bixbyite In$_{2}$O$_{3}$ (Ia$\bar{3}$, cubic), gallium–carbon defect pair (Ga$_{In}$–C$_{O}$), charge state +2, C1 symmetry by r2SCAN -> mean separation of the defect's carbon atom from 2 neighbouring oxygen atoms 1.275 Å, net spin magnetic moment 0 Bohr magnetons
SiH$_{3}$N(CH$_{3}$)$_{2}$(ads) → SiH$_{2}$N(CH$_{3}$)$_{2}$(ads) + H(ads) on Si-terminated IrSi(011), axes b < a < c, at an Ir precoverage of 19.1 nm⁻², surface cell area 1.57 nm² by rev-vdW-DF2 (remark: this method missed its lab check on clean surfaces' barriers; it may split as it lands; the saddle is mainly another motion than the bond's breaking) -> barrier height from the adsorbed reactant to the transition state 0.08 eV
additional Ar atom in a-Ta$_{2}$N, in one cell, at the highest saddle of the easiest endless path, with nearby atoms Ta 2.38, Ta 2.41, Ta 2.42, N 2.52, Ta 2.56, N 2.58, N 2.73 Å away, without zero-point energy by r2SCAN (remark: not checked against measurements; the glass itself settled at a site, which makes this unsure; the chain of hops may not join up in DFT; for H in metallic glasses such barriers are mostly above the measured ones; a learned potential made the glass) -> diffusivity activation energy (E$_{a}$) 5.74 eV
SiCl2SiCl3 adsorbed on Si-terminated Mo5Si3(110) by optB88-vdW//rev-vdW-DF2 (remark: the same calculation in rev-vdW-DF2 missed its lab check) -> formation energy w.r.t. HCl(g) + SiH$_{4}$(g) + H$_{2}$(g) -5.87 eV
polar orthorhombic HfO$_{2}$ (Pca2$_{1}$, orthorhombic), hydrogen–aluminum defect pair (H$_{i}$–Al$_{Hf}$), charge 0, C1 symmetry, atom: the defect's H, with 1 O and 1 Hf as neighbours by r2SCAN -> largest eigenvalue of the on-site force-constant matrix (all other atoms held fixed) 41.8 eV/Å², self-force constant along the middle principal axis with the rest of the lattice frozen 4.29 eV/Å², lowest eigenvalue of the single-atom Hessian (all other atoms frozen) 1.37 eV/Å², E$_{ZP}$(H) − E$_{ZP}$(D) in the harmonic approximation 89 meV
hexagonal La$_{2}$O$_{3}$ (P$\bar{3}$m1, trigonal), copper atom occupying a lanthanum lattice site (Cu$_{La}$), charge +2, spin 1, about C1 symmetry, nucleus: La with 7 O at 2.33 to 2.77 Å, 2.75 Å from the atom with the most spin by r2SCAN on HSE06 geometries (remark: a lower, rearranged state exists; the isotropic part lacks core polarization) -> A$_{iso}$(¹³⁹La) -12.0 MHz, lanthanum-139 axial hyperfine parameter b (with A∥ = a + 2b) 0.91 MHz
amorphous Ga-Zn-O with Ga:Zn = 1:1, Zn atom (bonded to 4 O at 1.92 to 2.01 Å), sample 6, generated by quenching, no defect introduced by LAK on r2SCAN geometries (remark: such values missed their lab check; a learned potential made the glass) -> electric quadrupole interaction constant C_Q(⁶⁷Zn) -14.3 MHz
hexagonal GaN, fluorine–boron defect pair (F$_{N}$–B$_{Ga}$), charge +1, spin 1/2, about C1 symmetry, nucleus: B with 3 N at 1.53 Å, part of the defect, 3.71 Å from the atom with the most spin by HSE06 (remark: this charge is never the stable one) -> boron-11 quadrupole coupling constant (QCC) 3.71 MHz, quadrupolar asymmetry parameter η$_{Q}$ 0.02, net unpaired spin inside the atomic Voronoi polyhedron 0.004 electrons
zincite (ZnO), chromium atom occupying a zinc lattice site (Cr$_{Zn}$), defect conc. 1E20/cm3, q = +2, 2 unpaired e⁻, excl. free-carrier scattering by HSE06 (partly with r2SCAN force constants) + T-matrix and Boltzmann transport (remark: the same calculation in r2SCAN missed its lab check on dopants that give free carriers; the defect's scattering is probably a little low; leaves out scattering by the defect's spin or reorientation; the longest shear waves are probably too slow) -> mean phonon-defect scattering rate at 0.5 THz (force-constant perturbation only) 0.018 ns⁻¹, mean phonon-defect scattering rate at 1 THz (force-constant perturbation only) 0.23 ns⁻¹
zinc-blende ZnSe, arsenic atom occupying a zinc lattice site (As$_{Zn}$), +1 charge state, 1 × 10²⁰ defects per cm³, excluding phonon scattering by free carriers by HSE06 (partly with r2SCAN force constants) + T-matrix and Boltzmann transport (remark: the same calculation in r2SCAN missed its lab check on dopants that give free carriers; the defect's scattering is probably a little low; from a small supercell, whose images affect the defect strongly) -> mean phonon-defect scattering rate at 0.5 THz (force-constant perturbation only) 0.62 ns⁻¹, mean phonon-defect scattering rate at 1 THz (force-constant perturbation only) 26 ns⁻¹, mean phonon-defect scattering rate at 1.5 THz (force-constant perturbation only) 130 ns⁻¹, mean phonon-defect scattering rate at 2 THz (force-constant perturbation only) 52 ns⁻¹, mean phonon-defect scattering rate at 3 THz (force-constant perturbation only) 26 ns⁻¹
CoSi$_{2}$ (Fm$\bar{3}$m, cubic), boron hopping between interstitial positions, at the energy minimum B displaces one Co atom and sits on its lattice site by r2SCAN + harmonic transition-state theory (remark: not checked against measurements; the lowest interstitial has a host atom off its site, which may take a high barrier to reach; in the undisturbed crystal it would dissolve less, bind to vacancies much more strongly and perhaps move faster; reaching this path from the most stable site may cost more) -> common logarithm of the diffusion constant in m² s⁻¹ at 100 °C -39.7, common logarithm of the diffusion constant in m² s⁻¹ at 400 °C -24.8, common logarithm of the diffusion constant in m² s⁻¹ at 800 °C -17.9, Arrhenius activation energy E$_{a}$ of diffusion at 400 °C 2.47 eV, log10 D$_{0}$ (D$_{0}$ in m²/s, T = 400 °C) -6.3
diffusion of the pair of substitutional Ti and a vacancy on Si sites along the (011) twin boundary in MnP-type NiSi by r2SCAN (remark: not checked against measurements) -> migration barrier E$_{m}$, [100] direction 1.59 eV, migration barrier E$_{m}$, [01$\bar{1}$] direction 1.59 eV, lowest-direction migration energy relative to bulk 0.43 eV, migration barrier in the easiest direction minus the bulk's, plus the segregation energy 0.07 eV
SiHCl$_{3}$ adsorbed on Si-terminated TaSi$_{2}$(10$\bar{1}$2) precovered with 7.9 Br per nm², surface cell area 1.53 nm² by optB88-vdW//rev-vdW-DF2 (remark: the same calculation in rev-vdW-DF2 missed its lab check on clean surfaces; the surface itself rearranges; an adsorbed state may be short-lived; the layer has a lower arrangement that the search missed; may include a further rebuilding of the surface) -> E$_{ads}$ − E$_{ads}$(clean surface), positive if weaker 0.04 eV
Co (Fm$\bar{3}$m, cubic), surface step with line direction [010] on the (100) plane, stepped (401) face without reconstruction, monolayer steps, 6.9 Å terrace width, 11-coordinate Co atom counting bonds up to 2.94 Å by PBEsol -> displacement u$_{⊥}$ from the bulk lattice site (normal to the vicinal plane, positive outwards) 0.02 Å, average bond length change relative to bulk -0.7 %, centre of gravity of the occupied d states referenced to the Fermi energy -2.32 eV, magnetic moment on the atom 1.66 Bohr magnetons
Cl(ads) on NiSi$_{2}$(111) (Si termination, Ni precoverage 15.6 nm⁻²), surface cell area 1.15 nm² by rev-vdW-DF2 -> shortest adsorbate-to-substrate Cl–Ni bond distance 2.34 Å
O-transfer step from adsorbed CH$_{2}$CH(CH$_{2}$)O to the Ir(100) surface, CH$_{2}$CH(CH$_{2}$)O* → CH$_{2}$CHCH$_{2}$* + O* by rev-vdW-DF2 -> C-O bond length in the transition state (breaking bond) 2.12 Å, absolute value of the transition-state imaginary frequency, frozen slab 323 cm-1, net QTAIM charge on the adsorbate in the transition state -0.67 e, zero-point energy contribution to the forward activation barrier -0.08 eV